{"compound": "Cu2MgSiS4", "space_group": "Pmn21", "system": "(120) surface, ending in CuS over Mg, S and S, from the bulk band edges", "method": "DFT (r2SCAN)", "valence band maximum below the vacuum level [eV]": 5.05}
{"compound": "Na2O9P2U", "space_group": "Pna21", "system": "N_O defect, 4a position (0.04, 0.53, 0.78), optimal growth conditions for forming this defect", "method": "r2SCAN with HSE06 band edges", "defect formation energy at mid-gap [eV]": 3.17}
{"compound": "CrSi3V12", "space_group": "Pmmm", "system": "(001) facet, terminated by a half layer of V over V2Si and, on the other side, terminated by a half layer of V over V2Si and V", "method": "DFT (r2SCAN)", "mean surface energy γ [J/m²]": 2.64, "azimuthally averaged mean surface stress (tensile > 0) [N/m]": 1.9}
{"compound": "B4 OZn", "system": "nearest-neighbor Ag_Zn–Zn_i pair", "method": "PBE0", "pairing energy (energy cost of separating the pair) for Ag_Zn⁻¹ + Zn_i⁺² → (Ag_Zn–Zn_i)⁺¹ [eV]": 2.04}
{"compound": "C10H14N8O4S2", "space_group": "P21/c", "system": "H vacancy, site 4e at 0.43 0.11 0.42", "method": "r2SCAN+rVV10 with HSE06 band edges", "transition level ε(+1/0) measured from the VBM [eV]": 0.59, "transition level ε(+1/0) measured down from the CBM [eV]": 4.40, "transition level ε(0/-1) measured from the VBM [eV]": 2.73, "transition level ε(0/-1) measured down from the CBM [eV]": 2.26}
{"compound": "As2BaO8Sr2", "space_group": "R-3m", "system": "V_O defect, site multiplicity 18, Wyckoff letter h, frac. coords 0.16 0.84 0.56", "method": "hybrid DFT (HSE06)", "remark": "further charges may be stable; The perfect crystal gains by a distortion that a defect or a carrier set off in another calculation, so it is probably unstable at 0 K, and these numbers are for the undistorted form", "transition level ε(+2/0) measured from the VBM [eV]": 2.56, "transition level ε(+2/0) measured down from the CBM [eV]": 3.54}
{"compound": "Ag2CdS2Se2Si", "space_group": "C2", "system": "H_i defect", "method": "hybrid DFT (HSE06)", "transition level ε(+1/-1) measured from the VBM [eV]": 1.35, "transition level ε(+1/-1) measured down from the CBM [eV]": 0.37}
{"compound": "Ba6NiCu", "space_group": "P-31c", "system": "Ba migration by the interstitial mechanism, path: the easiest", "method": "r2SCAN on a learned potential's paths", "activation energy for migration [eV]": 0.06}
{"compound": "chernovite-(Y) (AsO4Y)", "system": "Si_As defect", "method": "hybrid DFT (HSE06)", "remark": "further charges may be stable", "transition level ε(0/-1) measured from the VBM [eV]": 1.19, "transition level ε(0/-1) measured down from the CBM [eV]": 4.92}
{"compound": "α-Al2O3", "space_group": "R-3c", "system": "C on Al's site next to Ge on Al's site", "method": "hybrid DFT (HSE06)", "remark": "shallow levels aren't counted", "maximum stable charge [e]": 2}
{"compound": "SbP5O14", "space_group": "Pnma", "system": "Cl on O's site, site 8d at 0.01 0.63 0.16, in the growth that favours it most", "method": "r2SCAN with HSE06 band edges", "defect formation energy at mid-gap [eV]": 1.34}
{"compound": "KNa2O9P3", "space_group": "P-1", "system": "(010) facet, terminated by a half layer of O over K, a half layer of O and P", "method": "DFT (r2SCAN)", "theoretical energy gap at the surface [eV]": 5.56}
{"compound": "rutile TiO2", "space_group": "P42/mnm", "system": "interstitial Ti", "method": "hybrid DFT (HSE06)", "remark": "further charges may be stable", "transition level ε(+4/+3) measured from the VBM [eV]": 2.95, "transition level ε(+4/+3) measured down from the CBM [eV]": 0.45, "transition level ε(+3/+2) measured from the VBM [eV]": 3.15, "transition level ε(+3/+2) measured down from the CBM [eV]": 0.26}
{"compound": "Pd2RhTe6", "space_group": "P-31m", "method": "r2SCAN+rVV10", "exfoliation energy (E_exf) [meV/Å^2]": 41.0, "E_exfoliation [meV per atom]": 192, "Fermi-level DOS of the isolated layer [per eV per atom]": 0.22, "monolayer work function [eV]": 5.05, "monolayer thickness between outermost atomic centers [Å]": 2.92}
{"compound": "MgO5Te2", "space_group": "Pbcn", "system": "(110) facet, terminated by O over Mg", "method": "DFT (r2SCAN)", "surface energy [J/m²]": 0.59}
{"compound": "chalcopyrite N2SnZn", "space_group": "I-42d", "system": "Al_Sn defect", "method": "r2SCAN with HSE06 band edges", "transition level ε(0/-1) measured from the VBM [eV]": 0.05, "transition level ε(0/-1) measured down from the CBM [eV]": 1.12}
{"compound": "ordered Ba0.5Sr0.5CuSeF", "space_group": "P4mm", "system": "V_Se defect, at (0, 0, 0.5), Wyckoff 1a", "method": "DD-RSH-CAM", "remark": "further charges may be stable", "transition level ε(+2/0) measured from the VBM [eV]": 1.18, "transition level ε(+2/0) measured down from the CBM [eV]": 2.27, "transition level ε(0/-1) measured from the VBM [eV]": 3.03, "transition level ε(0/-1) measured down from the CBM [eV]": 0.42, "transition level ε(-1/-2) measured from the VBM [eV]": 3.20, "transition level ε(-1/-2) measured down from the CBM [eV]": 0.25}
{"compound": "Cs2GeCl6", "space_group": "Fm-3m", "system": "(331) surface, ending in 2 Cl over CsCl", "method": "r2SCAN+rVV10", "surface relaxation Δz of the outer Cl atoms (relative to the slab center, outward positive) [Å]": -0.03}
{"compound": "Mn3Sn2", "space_group": "Pnma", "system": "(101) facet, terminated by Sn over 2 Mn", "method": "DFT (r2SCAN)", "work function Φ [eV]": 4.40}
{"compound": "zinc-blende SiGe", "space_group": "F-43m", "system": "As on Si's site next to a vacancy of Ge, an ordered alloy", "method": "DFT (r2SCAN)", "remark": "As_Si–v_Ge(-2) can rearrange into a lower defect; As_Si–v_Ge(-3) can rearrange into a lower defect; at or just beyond a band edge in HSE06", "transition level ε(-2/-3) measured from the VBM [eV]": 1.00}
{"compound": "AgInTeSe", "space_group": "Cc", "system": "Ag on In's site, in the growth that favours it most", "method": "r2SCAN+rVV10 with HSE06 band edges", "remark": "further charges may be stable", "defect formation energy at mid-gap [eV]": 1.06}
{"compound": "zinc-blende InP", "space_group": "F-43m", "system": "Ce on In's site", "method": "r2SCAN+rVV10 with HSE06 band edges", "number of unpaired spins in charge state +1": 0.00, "number of unpaired spins in charge state 0": 1}
{"compound": "Ag4CdSi2S7", "space_group": "Cc", "system": "S vacancy, site 4a at 0.43 0.28 0.94", "method": "r2SCAN with HSE06 band edges", "remark": "further charges may be stable", "number of unpaired spins in charge state +2": 0.00, "number of unpaired spins in charge state 0": 0.00, "number of unpaired spins in charge state -1": 1, "number of unpaired spins in charge state -2": 0.00}
{"compound": "ordered CdTe0.25Se0.75", "space_group": "R3m", "system": "F_Te defect", "method": "DD-RSH-CAM", "transition level ε(+1/0) measured from the VBM [eV]": 1.30, "transition level ε(+1/0) measured down from the CBM [eV]": 0.01}
{"compound": "Y3TaO7", "space_group": "C2221", "system": "W on Ta's site", "method": "hybrid DFT (HSE06)", "transition level ε(+1/0) measured from the VBM [eV]": 3.20, "transition level ε(+1/0) measured down from the CBM [eV]": 1.94, "transition level ε(-2/-3) measured from the VBM [eV]": 4.24, "transition level ε(-2/-3) measured down from the CBM [eV]": 0.90}
{"compound": "ceria (CeO2)", "space_group": "Fm-3m", "system": "F on O's site", "method": "r2SCAN with HSE06 band edges", "remark": "further charges may be stable", "spectral width of the emission at T = 300 K (h⁺ capture, initial q = 0) [eV]": 0.45}
{"compound": "baddeleyite-type HfO2", "system": "nearest-neighbor Si_Hf–Y_Hf pair", "method": "hybrid DFT (HSE06)", "remark": "some electrons of Si_Hf–Y_Hf(-3) may be the host's own", "total magnetisation (charge state -3) [Bohr magnetons]": 0}
{"compound": "Sn0.244Zn0.756S", "space_group": "F-43m", "system": "randomly substituted solid solution", "method": "DFT (r2SCAN)", "remark": "The cell didn't keep the structure that is given, since its atoms moved up to 1.7 Å from their sites, so its values are those of a distorted form", "ΔHf [eV atom⁻¹]": -0.74}
{"compound": "ordered Sr0.2Ca0.8O", "space_group": "C2/m", "system": "V_Sr defect", "method": "r2SCAN with HSE06 band edges", "ZPL position for electron capture by a center of charge -1 [eV]": 3.84, "dFC (electron capture, initial charge state -1) [eV]": 1.02, "avg. phonon energy (e⁻ capture at q = -1) [meV]": 50, "lower bound on the Huang–Rhys factor S for electron capture in charge state -1": 20.5, "classical barrier for nonradiative electron capture in the -1 charge state [eV]": 1.95, "PL peak position for radiative electron capture by the -1 charge state [eV]": 2.82}
{"compound": "CaZn5", "space_group": "P6/mmm", "system": "(10-11) facet, terminated by a half layer of Zn over Zn and CaZn2", "method": "DFT (r2SCAN)", "surface relaxation Δz of the outer Zn atoms (relative to the slab center, outward positive) [Å]": -0.16}
{"compound": "Cu2MgS4Sn", "space_group": "I-42m", "system": "V_Sn defect", "method": "r2SCAN with HSE06 band edges", "number of unpaired spins in charge state +2": 0.00, "number of unpaired spins in charge state +1": 1, "number of unpaired spins in charge state -2": 2}
{"compound": "O5TaV", "space_group": "P21/c", "system": "F_O defect, 4e (0.01, 0.52, 0.26)", "method": "r2SCAN with HSE06 band edges", "remark": "further charges may be stable", "transition level ε(+1/0) measured from the VBM [eV]": 3.16, "transition level ε(+1/0) measured down from the CBM [eV]": 0.45}